First-principles data

Heusler Co2FeSi; r²SCAN; main Raman peak position: 273 cm⁻¹
CsLiF2 (space group C2/c), n-type conduction; r2SCAN + spin-orbit coupling; maximum power factor per unit relaxation time (PF/τ) at 300 K: 2.9 ×10¹⁰ W/(m K² s); maximum power factor per unit relaxation time (PF/τ) at 600 K: 8.0 ×10¹⁰ W/(m K² s); maximum power factor per unit relaxation time (PF/τ) at 900 K: 14 ×10¹⁰ W/(m K² s)